DFT results

r2SCAN-D4/SMD//B3LYP-D4 with no outer waters run on [Mg(H2O)6]²⁺ + C2H6O7P2²⁻ = [Mg(C2H6O7P2)(H2O)4] + 2 H2O (aqueous), ligand, in any protonation state: 1-hydroxyethane-1,1-diphosphonate (remark: the same calculation in ωB97M-V/SMD missed its lab check; the method's mean absolute error on like measurements is 8.8 log units) finished: log10 of the complex formation constant at 25 °C = 12.3
PBE0-D3(BJ)/SMD//B3LYP-D4 with no outer waters run on reaction [Cu(C2H8N2)(H2O)3]²⁺ + C2H8N2 ⇌ [Cu(C2H8N2)2(H2O)2]²⁺ + H2O in aqueous solution, ligand, in any protonation state: ethylenediamine (remark: the same calculation in ωB97M-V/SMD missed its lab check; the method's mean absolute error on like measurements is 8.8 log units) finished: log10 of the complex formation constant at 25 °C = 16.0
ωB97M-V/SMD//B3LYP-D4 with 12 explicit outer waters plus a DLPNO-CCSD(T) correction found without them run on complex formation equilibrium [Ga(H2O)6]³⁺ + C4H2O4²⁻ ⇄ [Ga(C4H2O4)(H2O)4]⁺ + 2 H2O in aqueous medium, ligand, in any protonation state: maleate (remark: the same calculation in ωB97M-V/SMD missed its lab check; the method's mean absolute error on like measurements is 2.3 log units) finished: log10 of the complex formation constant at 25 °C = 10.7
ωB97M-V/C-PCM//B3LYP-D4 with no outer waters run on solution-phase equilibrium H2PO4⁻ + [Mg(H2O)6]²⁺ ⇌ [Mg(H2PO4)(H2O)5]⁺ + H2O (solvent: water), ligand, in any protonation state: phosphate (remark: the same calculation in ωB97M-V/SMD missed its lab check) finished: log10 of the complex formation constant at 25 °C = 7.9